Calculated properties

Ti3Cu4Si2 [P-62m], (10-10) surface, 15.7 Å film / r2SCAN / WF 3.64 eV